B3LYP-D4/C-PCM run on the intermediate in the aqueous oxidation of the Si-H bond of Si-H on the dimer of a nine-atom cage cut from Si(100) and capped with H (a cluster model of silicon) by H2O2 with NH3, 3 further explicit waters, etchant at 1 mol/L, its parts already together, multistep oxidation; at this point: adduct finished: Si-H distance (bond to the leaving group) = 1.495 Å, Si-O distance (new bond) = 1.939 Å, angle between the new bond and the bond to the leaving group = 88 degrees
HSE06 ΔSCF on r2SCAN geometries run on underdense amorphous InGaZnO4 of density 4.75 g/cm³, Zn atom (neighbours O at 1.94, 1.94 and 2.03 Å; H at 1.62 Å; nearest metal Ga at 2.84 Å; 1.62 Å from the defect) at an O vacancy holding one H (charge -1; as H on metal; the missing O was bonded to 3 In; nearest metals In at 1.7 Å, In at 1.7 Å, In at 2.2 Å, Zn at 3.1 Å and Zn at 3.3 Å) (remark: not checked against measurements; a learned potential made the glass; it may ionize in a larger cell; metals trap two of the electrons, and in HSE06 such forms are almost never as stable as charge +1; without the cell's charged background, about 0.2 eV higher per unit of positive charge) finished: core-level Zn 2p binding-energy shift (relative to its element's mean in the defect-free film) = -0.05 eV
r2SCAN run on monoclinic HfO2 [P21/c], C on O's site next to Sc on Hf's site, charge 0, at a 3-fold site of O, C1 symmetry, atom: the defect's C, with 1 O, 2 Hf and 1 Sc as neighbours finished: single-atom (Einstein) wavenumber (stiffest axis, with all other atoms held) = 871 cm-1, single-atom (Einstein) wavenumber (middle axis, with all other atoms held) = 459 cm-1, single-atom (Einstein) wavenumber (softest axis, with all other atoms held) = 430 cm-1
r2SCAN run on amorphous In-Ga-Zn oxide (In:Ga:Zn = 1:1:2), O atom (neighbours Ga at 1.87 Å (which has 4 O), Zn at 2.00 Å (4 O), In at 2.04 Å (4 O); 2.48 Å from the defect) at an O vacancy (charge +2; the missing O was bonded to 1 In, 1 Ga and 1 Zn; nearest metals In at 2.2 Å, Ga at 2.3 Å, Zn at 2.4 Å, Zn at 3.2 Å and Zn at 3.3 Å) (remark: such values missed their lab check; a learned potential made the glass) finished: quadrupole coupling C_Q of ¹⁷O = 5.85 MHz, field-gradient asymmetry η = 0.71
LAK on r2SCAN geometries run on amorphous In-Ga-Zn oxide (In:Ga:Zn = 2:1:2), In atom (bonded to 6 O; to 5 O without the defect; 2.65 Å from the defect) at interstitial H (charge -1; as a hydroxyl; nearest metals In at 2.7 Å, Zn at 2.7 Å, Zn at 2.7 Å, Ga at 2.9 Å and Zn at 3.0 Å) (remark: such values missed their lab check, which had only other elements; a learned potential made the glass; metals trap two of the electrons, and in HSE06 such forms are almost never as stable as charge +1; includes a lasting rearrangement of the glass) finished: quadrupole coupling C_Q of ¹¹⁵In = -198 MHz
PBEsol run on α-cristobalite SiO2(101) with 4.9 single silanols per nm², band of the antisymmetric deformation of CH3 bonded to Si (6 modes per cell) at the reacting site before the step O-SiMe3* + SiH2Cl2 → O-SiH2Cl* + SiMe3Cl (earlier: SiMe3(NMe2) binds at O-H and loses NMe2 as HNMe2), 1.6 nm² cell (remark: such values missed their lab check in r2SCAN+rVV10) finished: harmonic wavenumber (intensity-weighted mean) = 1388 cm-1
PBEsol on HSE06 geometries run on C [Fd-3m], substitutional Ge complexed with a native C interstitial, charge -1, spin 1/2, about Cs symmetry finished: net spin on all the C atoms = 1.00 electrons, net spin on all the Ge atoms = 0.00 electrons
r2SCAN run on NiAl [Pm-3m], Cr diffusing by the vacancy mechanism, on Al's site, paired with a vacancy of Al (remark: not checked against measurements; in the lowest pair an atom of Ni has filled the Al vacancy and left its own site empty) finished: solute-vacancy binding energy (positive if they attract) = 0.06 eV
RPBE//rev-vdW-DF2 run on AlH2* → AlH* + H* on η2-CuAl(001) (Al/Cu-terminated, axis convention b < c < a) (remark: this method puts whole depositions too far uphill) finished: reaction energy (each species adsorbed separately) = 0.02 eV
HSE06 ΔSCF on r2SCAN+rVV10 geometries run on β-Si3N4(0001) surface with 6.0 NH2 and 6.0 NH groups per nm², surface N atom (bonded to H and Si, and to N of the adsorbate; level with the adsorbate-free surface's top heavy atom) beside reacted atomic N (turned into NH (with H from the slab, on N)), coverage 0.67 per nm² (remark: its lab check passed, but had no case like this; other products may be lower) finished: core-level N 1s binding energy (from the vacuum level of the adsorbate-free surface, calibrated to one measured line) = 403.33 eV, core-level N 1s binding-energy shift (relative to the substrate's own line) = 2.89 eV
r2SCAN molecular dynamics run on initially bare cubic TaN(100), then modified (added O: 7.8 per nm²), recoil ejection of O from the surface, kick along the outward normal to the O atom, which has 2 O-Ta bonds to the surface and is outermost, 0.77 nm² cell at 0 K, one trajectory after a recoil of 11.1 eV finished: magnetic moment within the O's atomic spheres (at 54.72 fs) = 1.25 μB
r2SCAN run on amorphous form of In2O3, O atom (bonded to 3 In; to 4 In without the defect; 2.95 Å from the defect) at interstitial H (charge -1; as a hydroxyl; nearest metals In at 2.6 Å, In at 2.7 Å, In at 2.7 Å, In at 2.8 Å and In at 2.9 Å) (remark: not checked against measurements; a learned potential made the glass; it may ionize in a larger cell; metals trap two of the electrons, and in HSE06 such forms are almost never as stable as charge +1; includes a lasting rearrangement of the glass; without the cell's charged background, about 0.2 eV higher per unit of positive charge; with the core hole its sign may differ) finished: initial-state O 1s binding-energy shift (relative to its element's mean in the defect-free film) = -0.23 eV, initial-state O 1s binding-energy shift (relative to the same atom without the defect) = 0.11 eV